Computed values

| crystal | space group | system | measured | functional | calculated band-gap energy [eV] |
|---|---|---|---|---|---|
| BaSrAu4Ag2Zn4 | C2/m | - | - | HISS | 0.0 |
| 1T-zirconium(IV) sulfide | - | - | band gap = 1.82 eV | r²SCAN+rVV10 | 1.2 |
| Hf4Nb4ZnIn | Cmmm | - | - | HSE12+SOC | 0.0 |
| Mg2Ga3AlO8 | R3m | (0001) biaxial strain, ε = -2.25% | - | DD-r²SCANH | 6.8 |